Simulation summary

crystal	space group	case	functional	remark	result
Ti(NH2)F(a) → Ti(NH2)(a) + F(a) on TiN(100)-N/Ti	-	-	harmonic transition-state theory on RPBE//rev-vdW-DF2	-	log10 of the forward rate constant in s⁻¹ at 200 °C -2.9; log10 of the forward rate constant in s⁻¹ at 300 °C 0.1; log10 of the forward rate constant in s⁻¹ at 400 °C 2.2; lg(k_rev/s⁻¹) at 300 °C, site-normalised, unit coverages 12.6
4H-SiC	P63mc, hexagonal	Ta hopping between interstitial positions, path: the lowest for long-range travel within one plane, charge 0	PBEsol	a rival form or path lies close; the supercell may bias an open shell's anisotropy; not checked against measurements	biaxial strain sensitivity of the activation energy for migration, (001) plane, tension positive -100 meV/%; (∂Em/∂ε)_min over orientations, uniaxial stress along [100], tension positive -76 meV/%; upper limit over orientations of the slope of hopping barrier versus tensile strain, uniaxial loading along [100] -20 meV/%
bare C54-TiSi2(001)	-	surface Ti atom (bonded to 8 Si, and to Cl and Ta of the adsorbate; level with the adsorbate-free surface's top heavy atom; one of 2 alike) beside reacted TaCl5 (split into Cl4Ta (on Si and Ti) and Cl (on Ti)), coverage 0.64 per nm²	PBEsol ΔSCF on r2SCAN+rVV10 geometries	its lab check passed, but had no case like this; the thin slab distorts; the surface is metastable, as it has a lower form; other products may be lower	Ti 2p3/2 relative binding energy (substrate line set to zero) 0.60 eV
sapphire (Al2O3)	-	Zr-H pair (Zr_Al–H_i), charge state -2, C3 symmetry	HSE06 at r2SCAN's lattice	-	H–Al bond length at the defect 1.623 angstrom
orthorhombic Ta3N5	-	Cl interstitial (Cl_i)	r2SCAN	-	nearest-neighbour Cl–Ta distance, charge state -1 2.49 angstrom
NiAl(110) (clean surface)	-	In atom (in C2H6In; bonded to 2 C, and to 2 Ni and 2 Al of the surface) of reacted InMe3 (split into C2H6In (on Al and Ni) and CH3 (on Al and Ni)), 1.08 nm⁻² coverage	r2SCAN ΔSCF on r2SCAN+rVV10 geometries	its lab check passed, but had no case like this; its calibration, in a metal, may not carry over; other products may be lower	indium 3d5/2 electron binding energy below the Fermi level after calibration against a single experimental peak 443.64 eV
bixbyite In2O3	Ia-3, cubic	O-site P (P_O), q = +1, P relaxed off-site, no electron–phonon scattering, defect density 1e20 cm⁻³	r2SCAN + T-matrix and Boltzmann transport	this method missed its lab check on dopants that give free carriers; the defect's scattering is probably a little low	lattice thermal conductivity at 300 K with defect scattering from force-constant changes only 10.3 W/m-K
the reaction CH3CCHC(CH3)O* → CH3CCHC(CH2)O* + H* on Co/Si-terminated CoSi(100)	-	-	r2SCAN+rVV10//rev-vdW-DF2	not checked against measurements; the slab's lower magnetic state isn't used	ΔEr (each adsorbed species calculated separately) 0.33 eV
gaseous BCl2(NSi2H6)	-	name: dichloro(disilylamino)borane	PBE0-D3(BJ)//ωB97X-D3(BJ)	not checked against measurements; the ion is at best metastable	AEA 0.14 eV; anion VDE 1.86 eV
Ru(PF3)3* ⟶ Ru(PF3)2* + PF3* dissociation on the mixed Ru/Si-terminated (110) facet of RuSi (CsCl type)	-	-	r2SCAN+rVV10//rev-vdW-DF2	the same calculation in rev-vdW-DF2 missed its lab check	ETS − EIS, with the adsorbed reactant as initial state 1.13 eV
gas-phase ligand exchange Pt(acac)2 + SiH2Cl2 → Pt(acac)Cl + SiH2ClOC(CH3)(CHC(CH3)(O))	-	acac: acetylacetonate	PW6B95-D3(BJ)//ωB97X-D3(BJ)	not checked against measurements	enthalpy of the singlet transition state for step 1 of 2 relative to the separated reactants at 298 K 106.8 kJ/mol
an isolated pair of neutral Mg and Rh atoms	-	lowest electronic state found	scalar-relativistic r2SCAN	-	energy gap between the two lowest electronic configurations found at 0.6 Å 0.03 eV; energy gap between the two lowest electronic configurations found at 0.8 Å 0.68 eV; energy gap between the two lowest electronic configurations found at 0.9 Å 0.08 eV; energy gap between the two lowest electronic configurations found at 1 Å 0.58 eV; energy gap between the two lowest electronic configurations found at 1.5 Å 0.26 eV; energy gap between the two lowest electronic configurations found at 1.6 Å 0.26 eV
the aqueous cleavage of the Ge-O bond of GeF3-OGe(OH)3 (a cluster model of GeO2) by HCl	-	3 further explicit waters, etchant at 1 mol/L, its parts already together, an alternative to the lowest path found, associative path	LC-ωPBE-D3(BJ)/SMD//B3LYP-D4	this method missed its lab check; rough, as a constrained structure stands in for a saddle	Gibbs free energy barrier at 25 °C (largest rise from the reactants or any preceding minimum) 23.1 kJ/mol
(OH + H)/Ge(100)-(2×1) with one pair on every dimer and all pairs oriented alike along the row	-	band of the N-C stretch of CH3 bonded to N (mixed with the skeletal bend at Hf bonded to three N and O; N-C stretch of CH2 bonded to C and N; the higher in wavenumber of 2 such; 3 modes per cell) at the reacting site after the step O-H* + Hf(NEtMe)4 → O-Hf(NEtMe)3* + HNEtMe, cell area 1.3 nm²	PBEsol	the product may have lower forms	intensity-weighted centroid of the harmonic frequencies 1149 1/cm
product complex of the gas-phase protolysis Ru(EtCp)(dmpd) + CH3OH → Ru(CH3O)(EtCp) + Hdmpd	-	singlet; Hdmpd: 2,4-dimethyl-1,3-pentadiene, dmpd: 2,4-dimethylpentadienyl	PW6B95-D3(BJ)//ωB97X-D3(BJ)	not checked against measurements	ΔH(298 K) relative to separated reactants 40.9 kJ/mol
single Hf atom on free-standing ML 1T-ZrS2 with a top-bottom S vacancy pair at the shortest possible separation	-	-	RPBE on r2SCAN+rVV10 geometries	the same calculation in r2SCAN+rVV10 missed its lab check; includes a lasting relaxation of the sheet; the empty opening is metastable	ETS − E_free atom for penetration through the sheet -3.31 eV; energy of the penetration transition state referenced to the adatom on the pristine sheet 1.66 eV
Ru(0001) with adsorbed SiH3 and no other surface species or termination layer	-	coverage 0.99 per nm², reacted: split into SiH (on Ru) and 2 × H (on Ru), 2 Si-H bonds opened	rev-vdW-DF2	the same calculation in r2SCAN+rVV10 missed its lab check; other products may be lower	reaction energy for chemisorption from the gas, with reaction at the surface (negative = exothermic) -4.46 eV
Ta2Se	P4/nmm, tetragonal	after r2SCAN structural relaxation	LAK	without dispersion, so weakly bound layers or chains may lie too far apart	⟨vF⟩ 3.31 ×10⁵ m/s
a-Ta2O5 (4.7 OH/nm²)	-	reaction O-H* + Hf(NO3)4 → O-Hf(NO3)3* + HNO3, 1.27 nm² supercell, gas pressure 10 Pa	transition-state theory on HSE06-D3(BJ)//r2SCAN+rVV10	r2SCAN+rVV10 missed its lab check on sticking probabilities; one patch of a glass that a learned potential made; the saddle may be that of another motion; the slab has a lower form	Arrhenius activation energy for reaction from the adsorbed state (250 °C) 1.33 eV; log10 of the forward rate constant from the adsorbed state (s⁻¹) at 250 °C 1.1; log10(k_rev/s⁻¹) at 250 °C 11.5; log10 of the reaction probability at 250 °C 0.0
gas-phase reaction Sr(iPr-amd)2 + H2O → Sr(OH)(iPr-amd) + HiPr-amd	-	iPr-amd: N,N'-diisopropylacetamidinato	transition-state theory on r2SCAN-D4//PBE0-D3(BJ)	not checked against measurements; the saddle lies below the separated products; the reactants first form a complex; the barrier from the reactants' complex may be much higher; at the collision or kT/h limit	log10 of the effective first-order rate constant in s⁻¹ for 100 Pa of coreactant at 400 °C 6.9
gas-phase reaction Pd(C5Me5)2 → Pd(C5Me5) + C5Me5	-	-	PBE0-D3(BJ)	not checked against measurements; a ground state's spin is unsure	bond dissociation energy at 298 K (as an enthalpy) 253.6 kJ/mol; ΔrS(298 K, 1 bar) 246 J/(mol K)
amorphous InGaZnO4 of low density (5.53 g/cm³)	-	O atom (bonded to 1 In, 1 Ga and 2 Zn; 3.66 Å from the defect) at interstitial H (charge -1; as H on metal; nearest metals Zn at 1.8 Å, In at 1.9 Å, Zn at 2.5 Å, Ga at 2.8 Å and In at 3.1 Å)	r2SCAN	not checked against measurements; a learned potential made the glass; usually not the lowest form at this charge; without the cell's charged background, about 0.2 eV higher per unit of positive charge; with the core hole its sign may differ	initial-state oxygen 1s core-electron binding energy minus its mean value in the film without defects -0.16 eV; initial-state contribution to the O 1s binding energy shift, referenced to the same atom with no defect present -0.10 eV
slab model of the tetragonal Hf0.5Zr0.5O2 (112) surface (P42/nmc, free-standing, 16 cation layers)	-	Miller indices referred to a 3.6 × 3.6 × 5.2 Å cell, alternating Hf and Zr planes, clean surface	r2SCAN+rVV10	the same calculation in HSE06 missed its lab check; it may have no barrier to the lower form; only metastable; the k-mesh can miss a band edge	IE from the bulk valence band edge (two-face mean) 7.26 eV
clean molybdenum (110) surface	-	trimethoxy(propyl)silane adsorbed, 1.12 nm² supercell	optB88-vdW//r2SCAN+rVV10	not checked against measurements; the adsorbed molecule has a nearly broken bond	non-dissociative adsorption energy (negative if bound) -1.78 eV
a-TiO2 (4.1 OH/nm²)	-	reaction O-H* + Ru(EtCp)2 → O-Ru(EtCp)* + EtCpH (Ru(EtCp)2 = bis(ethylcyclopentadienyl)ruthenium) at a full inhibitor layer of aniline (bound by aniline + OH* → C6H6N* + H2O; 2.7 per nm²), 1.46 nm² supercell, gas pressure 10 Pa	transition-state theory on r2SCAN+rVV10	not checked against measurements; one patch of a glass that a learned potential made; with estimated vibrations	base-10 logarithm of the Arrhenius A factor for reaction from the adsorbed precursor state in s⁻¹ at 250 °C 12.7; log10 of the forward rate constant from the adsorbed state (s⁻¹) at 250 °C -12.0
Al3Ti	I4/mmm, tetragonal	randomly located titanium vacancy defects (V_Ti), D0₂₂ structure, 12.0 defects per 100 lattice sites, i.e. 48% of the Ti sublattice	LDA on PBEsol geometries	many defects may have changed form on relaxing; a cell changed shape, which a film might not allow	g(EF), electronic density of states per atom at the Fermi level 0.47 states/(eV atom)
Pt_6 on monolayer h-BN	-	putative global minimum, unreacted with the surface	PBEsol	the same calculation in r2SCAN+rVV10 missed its lab check; a cluster changed between flat and heaped in this method; the flat form isn't level	energy gain per atom on clustering of isolated adatoms (positive if clustering is favorable) 2.03 eV; energy required to detach a single atom from the cluster onto the bare surface as an isolated adatom 3.22 eV; energy per atom relative to the bulk metal 2.28 eV; fragmentation energy into adsorbed clusters of 4 and 2 atoms 4.15 eV; fragmentation energy into adsorbed clusters of 3 and 3 atoms 3.84 eV
wurtzite GaN	-	vacancy-H pair (Vac_Ga–H_i), net spin moment: 2 μB for charge 0, 1 μB for charge -1	r2SCAN	the spin is unsure; such barriers missed their lab check, and real ones can be far lower	Marcus barrier for electron capture in charge state 0 0.93 eV; Marcus barrier height for hole trapping at the defect with charge -1 0.17 eV
amorphous Ga-Zn oxide (Ga:Zn = 2:1)	-	O atom (bonded to 2 Ga and 2 Zn; to 2 Ga and 1 Zn without the defect; 3.64 Å from the defect) at an O vacancy holding one H (charge -1; as H on metal; the missing O was bonded to 2 Ga and 1 Zn; nearest metals Ga at 1.3 Å, Ga at 2.0 Å, Zn at 2.1 Å, Ga at 3.1 Å and Ga at 3.3 Å)	r2SCAN	not checked against measurements; a learned potential made the glass; metals trap two of the electrons, and in HSE06 such forms are almost never as stable as charge +1; without the cell's charged background, about 0.2 eV higher per unit of positive charge; with the core hole its sign may differ	initial-state oxygen 1s core-electron binding energy minus its mean value in the film without defects 0.43 eV; initial-state contribution to the O 1s binding energy shift, referenced to the same atom with no defect present 0.31 eV
PtAl	P213, cubic	freestanding 1.03-nm-thick (110)-oriented thin film, 18 atomic layers, Al termination on both faces, as-cut d12 = 0.65 Å to the mixed Al/Pt subsurface layer	PBEsol on rescaled r2SCAN geometries	not checked against measurements	E − E_bulk per atom at 0 K 0.346 eV/atom; effective surface energy γ_eff at 0 K (excess energy per nominal area) 1.98 J/m^2
HCHO* dissociation to HCO* + H* at the (111) surface of iridium	-	-	non-spin-polarized r2SCAN+rVV10//rev-vdW-DF2 in VASP	the same calculation in rev-vdW-DF2 missed its lab check; these minima needn't be the lowest	ΔE‡_fwd relative to the local minimum adjoining the TS on the reactant side 0.080 eV; barrier of the reverse reaction from the nearest minimum on the product side of the transition state 0.659 eV
gas-phase F-loss channel [BiF3]⁺ → [BiF2]⁺ + F	-	-	ωB97M-V//ωB97X-D3(BJ)	not checked against measurements	ΔE of dissociation at 0 K 0.63 eV